Simulation summary

[rev-vdW-DF2] elementary step acac* + O* → CH3C(O)CHC(CH2)O* + OH* on the (10-15) surface of ruthenium, acac: acetylacetonate (remark: not checked against measurements): reaction energy at infinite separation of the adsorbed species = 0.08 eV
[RPBE//rev-vdW-DF2] reaction MoCpN* → Mo(Cp)* + N* on Mo(111) (remark: this method puts whole depositions too far uphill): reaction energy at infinite separation of the adsorbed species = -0.40 eV